PdBa6Sb2 (P-62m) was studied in r2SCAN+rVV10, where its mean Bader basin volume (Ba) equals 33.6 Å³, its mean Bader basin volume (Pd) equals 48.4 Å³ and its mean Bader basin volume (Sb) equals 53.8 Å³. Within r2SCAN+rVV10, ScRbFr2At6 (Fm-3m) is found to have a mean Bader basin volume (Fr) of 53.2 Å³, a mean Bader basin volume (Rb) of 26.6 Å³, a mean Bader basin volume (Sc) of 11.8 Å³ and a mean Bader basin volume (At) of 62.1 Å³. LaMg3Pd (P21/m) was studied in DFT-r2SCAN, where its mean Bader basin volume (La) equals 26.0 Å³, its mean Bader basin volume (Mg) equals 17.5 Å³ and its mean Bader basin volume (Pd) equals 40.9 Å³. Bi3GaCs6 (P2_1/m) was studied in r2SCAN+rVV10, where its mean Bader basin volume (Cs) equals 41.4 Å³, its mean Bader basin volume (Ga) equals 27.1 Å³ and its mean Bader basin volume (Bi) equals 59.8 Å³. PdFe2Br8 (C2/m) was studied in r2SCAN+U+rVV10, where its mean Bader basin volume (Fe) equals 12.5 Å³, its mean Bader basin volume (Pd) equals 18.4 Å³ and its mean Bader basin volume (Br) equals 36.6 Å³. Rh9FeSc2 (P4/mmm) was studied in DFT-r2SCAN, where its mean Bader basin volume (Sc) equals 9.2 Å³, its mean Bader basin volume (Fe) equals 9.9 Å³ and its mean Bader basin volume (Rh) equals 16.0 Å³. InAg (P2_1/m) was studied in DFT-r2SCAN, where its mean Bader basin volume (Ag) equals 20.4 Å³ and its mean Bader basin volume (In) equals 21.5 Å³. Within DFT-r2SCAN, HfTaW4 (F-43m) is found to have a mean Bader basin volume (Hf) of 13.7 Å³, a mean Bader basin volume (Ta) of 16.5 Å³ and a mean Bader basin volume (W) of 19.0 Å³.